Calculated properties

1. dissociation of adsorbed (CH3)2NNH2 to adsorbed N(CH3)2 and NH2 on the Ir(111) surface with NH preadsorbed at a coverage of 7.8 nm⁻², 1.03 nm² cell: RPBE//rev-vdW-DF2 (remark: the layer has a lower arrangement that the search missed; any barrier to entering the layer is left out) transition-state energy relative to the gas-phase reactant 1.72 eV
2. reaction Rh(cod)(Cp)* → Rh(cod)* + (Cp)* on Rh(111) precovered with 7.6 O per nm², 1.57 nm² cell, cod: 1,5-cyclooctadiene: rev-vdW-DF2 (remark: this method missed its lab check on clean surfaces' barriers; the layer has a lower arrangement that the search missed; the search may have missed a lower arrangement of the layer; the path may rise further; any barrier to entering the layer is left out; only an estimate, as no saddle converged) transition-state energy relative to the gas-phase reactant -0.45 eV
3. elementary step TaI5* → TaI4* + I* on Al3Ta(110) (Al termination) with CH3CH(CH2)CH3 pre-adsorbed at 3.6 per nm², 1.4 nm² cell: RPBE//rev-vdW-DF2 (remark: the layer rearranges into a higher form than its reference, and a lower one may exist; any barrier to entering the layer is left out) transition-state energy relative to the gas-phase reactant 1.53 eV
4. reaction Ni(dmap)2* → Ni(CH3N(CH3)CHCH(CH3)O)(dmap)* + H* on Ni/Si-terminated NiSi(111) precovered with 3.9 CH3 per nm², 1.54 nm² cell, dmap: 1-dimethylamino-2-propoxide: rev-vdW-DF2 (remark: this method missed its lab check on clean surfaces' barriers; the layer rearranges into a higher form than its reference, and a lower one may exist) transition-state energy relative to the gas-phase reactant -0.52 eV
5. (CH3)2NNH2* dissociation to N(CH3)2* + NH2* on Ru(0001) with 2.5 acac/nm² preadsorbed, 1.59 nm² cell, acac: acetylacetonate: RPBE//rev-vdW-DF2 (remark: any barrier to entering the layer is left out) transition-state energy relative to the gas-phase reactant 0.51 eV
6. Co(CH2CHCH2)(CO)3* → Co(CH2CHCH2)(CO)2* + CO* on H-precovered, Si-terminated CoSi2(111) (8.1 H/nm²), 1.49 nm² cell: RPBE//rev-vdW-DF2 (remark: the layer has a lower arrangement that the search missed; any barrier to entering the layer is left out) transition-state energy relative to the gas-phase reactant 0.59 eV
7. the reaction Ti(N(CH3)2)3(Cp)* → Ti(N(CH3)2)2(Cp)* + N(CH3)2* on Si-terminated C54-TiSi2(111) precovered with 13.2 H per nm², 1.82 nm² cell: RPBE//rev-vdW-DF2 (remark: the surface itself rearranges; counts from the reactant's rearranged layer; the top may be too high, as its layer is in a higher form than the reactant's; the search may have missed a lower arrangement of the layer; may include a further rebuilding of the surface) transition-state energy relative to the gas-phase reactant 1.92 eV
8. HI* → H* + I* on CH2CHCH2-precovered Mo(110) (2.7 CH2CHCH2/nm²), 1.12 nm² cell: RPBE//rev-vdW-DF2 (remark: any barrier to entering the layer is left out) transition-state energy relative to the gas-phase reactant 0.26 eV
9. the reaction MoI4* → MoI3* + I* on Si-terminated tetragonal MoSi2(112) precovered with 16.9 Si per nm², 1.24 nm² cell: optB88-vdW//rev-vdW-DF2 (remark: the same calculation in rev-vdW-DF2 missed its lab check on clean surfaces' barriers; the layer has a lower arrangement that the search missed; the surface itself rearranges; counts from the reactant's rearranged layer) transition-state energy relative to the gas-phase reactant -3.27 eV
10. Ni(CH2CHCH2)2(ad) → Ni(CH2CHCH2)(CH2CHCH)(ad) + H(ad) on Al/Ni-terminated NiAl(110) precovered with CH3CH(CH2)CH3 at 2.1 × 10¹⁴ cm⁻², 0.94 nm² cell: RPBE//rev-vdW-DF2 transition-state energy relative to the gas-phase reactant 1.68 eV, change in apparent activation energy relative to the clean surface, both measured from the gas phase 0.37 eV
11. the reaction Ru(C6H6)(chd)* → Ru(cyclo[CH2CHCHCHCHCH])(C6H6)* + H* on Al-terminated RuAl(100) precovered with 16.1 H per nm², 1.61 nm² cell, chd: 1,3-cyclohexadiene: optB88-vdW//rev-vdW-DF2 (remark: the same calculation in rev-vdW-DF2 missed its lab check on clean surfaces' barriers; any barrier to entering the layer is left out; DFT didn't follow the whole path) transition-state energy relative to the gas-phase reactant 0.10 eV
12. step in which adsorbed Cu(dmap)2 gives adsorbed Cu(CH3N(CH3)CH2C(CH3)O)(dmap) and adsorbed H on Al-terminated θ-CuAl2(001) precovered by 2.7 CH3CH(CH2)CH3 per square nanometre, 1.83 nm² cell, dmap: 1-dimethylamino-2-propoxide: optB88-vdW//rev-vdW-DF2 (remark: the same calculation in rev-vdW-DF2 missed its lab check on clean surfaces' barriers; the surface itself rearranges; the search may have missed a lower arrangement of the layer; any barrier to entering the layer is left out) transition-state energy relative to the gas-phase reactant -3.23 eV